unsupported c-ZrO<sub>2</sub>(111) film (P-43m, 5 cation layers), at -1.5% biaxial strain, bare, held to its symmetry
functional: r2SCAN+rVV10
remark: this method missed its lab check; keeps its phase only while its symmetry is held
cation interlayer relaxation Δd_1,2 vs. bulk (counted from the P+ surface): -1.8 %
cation interlayer relaxation Δd_2,3 vs. bulk (counted from the P+ surface): -0.1 %
cation interlayer relaxation Δd_3,4 vs. bulk (counted from the P+ surface): 0.0 %
cation interlayer relaxation Δd_4,5 vs. bulk (counted from the P+ surface): -1.8 %

a free-standing (011) film of 4 cation layers cut from polar orthorhombic (Pca21) Hf0.5Zr0.5O2, polar axis c, Hf and Zr in alternate planes, with 3 H2O taken up on each face and 1 × (H⁺ taken off on the positive face and H⁺ added on the negative face) per 37 Å² cell
functional: r2SCAN+rVV10
remark: not checked against measurements
cation interlayer relaxation Δd_1,2 vs. bulk (counted from the P+ surface): -12.3 %
cation interlayer relaxation Δd_2,3 vs. bulk (counted from the P+ surface): 6.1 %
cation interlayer relaxation Δd_3,4 vs. bulk (counted from the P+ surface): -4.5 %

t-HfO<sub>2</sub> (100) slab in vacuum (P42/nmc, 8 cation layers), Miller indices refer to a 3.6 × 3.6 × 5.2 Å cell, 1 O per 37 Å² cell on each surface replaced by 2 F each
functional: r2SCAN+rVV10
remark: not checked against measurements; it may have no barrier to the lower form; only metastable
bulk-referenced out-of-plane strain between cation planes 1 and 2 (labeled from the higher-vacuum-level side): -9.0 %
bulk-referenced out-of-plane strain between cation planes 2 and 3 (labeled from the higher-vacuum-level side): 4.5 %
bulk-referenced out-of-plane strain between cation planes 3 and 4 (labeled from the higher-vacuum-level side): -2.0 %
bulk-referenced out-of-plane strain between cation planes 4 and 5 (labeled from the higher-vacuum-level side): 4.4 %
bulk-referenced out-of-plane strain between cation planes 5 and 6 (labeled from the higher-vacuum-level side): -7.3 %
bulk-referenced out-of-plane strain between cation planes 6 and 7 (labeled from the higher-vacuum-level side): 17.1 %